DFT results

- HCl-mediated Ga–As bond scission in the GaAs model cluster Ga(OH)$_2$(H$_2$O)-AsH$_2$ in water, 3 extra explicit H2O, [preassociated etchant] = 1 M, direct route, no adduct: ωB97M-V/C-PCM//B3LYP-D4 (remark: this method missed its lab check; a lower path may exist; the metal has fewer neighbors than in many solids, so may react far more easily than its film; the metal may hold too few waters; ωB97M-V's barriers on metals are below measured ones) overall free-energy barrier ΔG‡ (25 °C, largest climb from the reactants or any earlier minimum, even an off-pathway one) 103.7 kJ mol⁻¹, log10 of the Eyring rate constant per bond (s⁻¹) at 25 °C and 1 M preassociated etchant -5.4
- reaction cod* + O* → cyclo[CCH2CH2CHCHCH2CH2CH]* + OH* on Ru(0001), cod: 1,5-cyclooctadiene: optB88-vdW//rev-vdW-DF2 (remark: not checked against measurements) Δ$_r$E for separately adsorbed species 0.32 eV
- antipolar orthorhombic (Pbca) Hf$_{0.5}$Zr$_{0.5}$O$_2$ doped with 6.25 cat.% Ce, Hf$_{15}$Zr$_{15}$Ce$_2$O$_{64}$ SQS supercell, one configuration, matched to the polar phase's (111) plane at +3% biaxial strain, own lowest-energy orientation: r2SCAN+rVV10 ECN(O) 3.4, mean bond length around O 2.168 angstrom
- interstitial Cl in amorphous In-Ga-Zn oxide (In:Ga:Zn = 2:2:1), Fermi level at the conduction band minimum, against ½Cl2: HSE06 (relaxed in HSE06) (remark: a learned potential made the glass; not checked against measurements) std. dev. of formation energy over sites, q = -1 0.56 eV